Simulation summary

* gaseous RuFCl3⁻, quartet, anion of: trichlorofluororuthenium: ωB97X-D3(BJ) largest ∠Cl–Ru–F 180 °
* diamond cubic Si (Fd-3m), Pt on Si's site, in its lowest form at each charge: DFT (r2SCAN) (remark: one charge would lose its carrier to a band) (2+/1+) thermodynamic transition level above the valence band edge -0.05 eV, ∂(ε(+2/+1) − E_VBM)/∂P -3 meV/GPa, pressure coefficient of the (+2/+1) transition level relative to the conduction band, as depth below the CBM -14 meV/GPa [observed: Si (Fd-3m): defect level above the valence band 0.08 eV (for Pt, double donor, substitutional)]
* a-SiO2 (free OH areal density 1.4 nm⁻²), one impact of a neutral 35 eV Ar atom, incident along the normal, aimed at a point 0.1 Å from the highest Si atom, on a line that passes 1.28 Å from O at the top and 1.96 Å from H 0.1 Å above the top, slab at 0 K, at the moment of the greatest force on the projectile: PBEsol on r²SCAN geometries (remark: not checked against measurements; one trajectory, not a mean; a learned potential made the glass) potential energy referenced to the undisturbed surface and a distant projectile 15.74 eV
* Al-site Ni at a CsCl-type NiAl asymmetrical GB (Σ75, (3 -4 0)/(2 -11 10), 52.2°), minimum-energy configuration among those tested, 6.5 antisite atoms/nm²: r²SCAN + Landauer transport (remark: this method missed its lab check on pure metals' clean boundaries; includes any change in the boundary's own structure; a lower structure may exist; may depend on the cell's size; may not be converged) solute-induced increase in specific grain boundary resistance 0.158 fΩ m²